Compound; Symmetry; System; Theory; Result
hexagonal Mg₂ZnBN₃; P6₃/mmc; -; HSE06 hybrid DFT; "theoretical largest gap near E_F 2.096 eV; theoretical occupied-unoccupied gap 2.096 eV"
tetragonal Ta₈Ni (110); I4/mmm; 6.7 Å film; HSE06 hybrid DFT; E_vac − E_F 4.93 eV